Simulation summary

DFT-r2SCAN predicts that 4H-SiC (P63mc) at a substitutional Sn doping level of 3.8×10²⁰/cm³ (0.781% of Si lattice sites) (periodic array of neutral dopants, site beside 4 C (hexagonal), at the undoped r2SCAN lattice, a competing form, moved to the site beside 4 C (quasi-cubic), site symmetry 3m) (remark: not checked against measurements) has an energy relative to the preferred form with site symmetry 3m of 0.04 eV, a mean nearest-neighbor distance of Sn of 2.086 Å, a shortest nearest-neighbor distance of Sn of 2.085 Å, a longest nearest-neighbor distance of Sn of 2.089 Å and a displacement of Sn from the lattice site of 0.01 Å.
DFT-r2SCAN gives hexagonal SiC (4H, P6₃mc) with 1.3×10²¹ P atoms/cm³ occupying 2.78% of the C positions (periodic array of neutral dopants, site beside 4 Si (hexagonal), at the undoped r2SCAN lattice, a competing form, moved to the site beside 4 Si (quasi-cubic), site symmetry 3m) (remark: not checked against measurements) an energy relative to the preferred form with site symmetry 3m of 0.02 eV, a mean nearest-neighbor distance of P of 2.136 Å, a shortest nearest-neighbor distance of P of 2.133 Å, a longest nearest-neighbor distance of P of 2.145 Å and a displacement of P from the lattice site of 0.02 Å.
DFT-r2SCAN gives ZnO (space group P6_3mc) doped with 8.8×10²⁰ cm⁻³ of Ta replacing 2.08% of the Zn atoms (periodic array of neutral dopants, at the undoped r2SCAN lattice, a competing form, site symmetry m) (remark: not checked against measurements) an energy relative to the preferred form with site symmetry 3m of 0.50 eV, a mean nearest-neighbor distance of Ta of 1.935 Å, a shortest nearest-neighbor distance of Ta of 1.929 Å, a longest nearest-neighbor distance of Ta of 1.945 Å, a displacement of Ta from the lattice site of 0.06 Å and a magnetic moment per dopant of 0.90 μB.
DFT-r2SCAN predicts that InGaZnO$_{4}$ (R3m) doped with fluorine to 7.7×10²⁰ atoms/cm³ (1.56% of the oxygen sites) (crystal with Ga and Zn in separate layers, periodic array of neutral dopants, site beside 1 Ga and 3 Zn, at the undoped r2SCAN lattice, a competing form, moved to the site beside 1 Ga and 3 In, site symmetry 3m) (remark: not checked against measurements) has an energy relative to the preferred form with site symmetry 3m of 0.13 eV, a mean nearest-neighbor distance of F of 2.276 Å, a shortest nearest-neighbor distance of F of 2.209 Å, a longest nearest-neighbor distance of F of 2.298 Å and a displacement of F from the lattice site of 0.03 Å.
DFT-r2SCAN gives 3C-SiC (F-43m) with N on 3.7% of the Si sites (1.8×10²¹ cm⁻³) (periodic array of neutral dopants, at the undoped r2SCAN lattice, a competing form, site symmetry -43m) (remark: not checked against measurements) an energy relative to the preferred form with site symmetry 3m of 0.30 eV, a mean nearest-neighbor distance of N of 1.785 Å and a displacement of N from the lattice site of 0.00 Å.
DFT-r2SCAN gives hexagonal SiC (4H, P6₃mc) with 3.0×10²¹ Sn atoms/cm³ occupying 6.25% of the C positions (periodic array of neutral dopants, site beside 4 Si (hexagonal), at the undoped r2SCAN lattice, a competing form, moved to the site beside 4 Si (quasi-cubic), site symmetry 3m) (remark: not checked against measurements) an energy relative to the preferred form with site symmetry 3m of 0.16 eV, a mean nearest-neighbor distance of Sn of 2.333 Å, a shortest nearest-neighbor distance of Sn of 2.289 Å, a longest nearest-neighbor distance of Sn of 2.347 Å and a displacement of Sn from the lattice site of 0.01 Å.
DFT-r2SCAN gives Si (Fd-3m) with N on 1.56% of the Si sites (7.7×10²⁰ cm⁻³) (periodic array of neutral dopants, at the undoped r2SCAN lattice, a competing form, site symmetry -43m) (remark: not checked against measurements) an energy relative to the preferred form with site symmetry 3m of 0.18 eV, a mean nearest-neighbor distance of N of 2.043 Å and a displacement of N from the lattice site of 0.00 Å.
DFT-r2SCAN gives 4H-SiC (P63mc) at a substitutional N doping level of 7.6×10²⁰/cm³ (1.56% of C lattice sites) (periodic array of neutral dopants, site beside 4 Si (quasi-cubic), at the undoped r2SCAN lattice, a competing form, moved to the site beside 4 Si (hexagonal), site symmetry 3m) (remark: not checked against measurements) an energy relative to the preferred form with site symmetry 3m of 0.01 eV, a mean nearest-neighbor distance of N of 1.913 Å, a shortest nearest-neighbor distance of N of 1.912 Å, a longest nearest-neighbor distance of N of 1.916 Å and a displacement of N from the lattice site of 0.00 Å.
DFT-r2SCAN predicts that 3C-SiC (F-43m) with N on 6.25% of the Si sites (3.0×10²¹ cm⁻³) (periodic array of neutral dopants, at the undoped r2SCAN lattice, a competing form, site symmetry -43m) (remark: not checked against measurements) has an energy relative to the preferred form with site symmetry 3m of 0.39 eV, a mean nearest-neighbor distance of N of 1.771 Å and a displacement of N from the lattice site of 0.00 Å.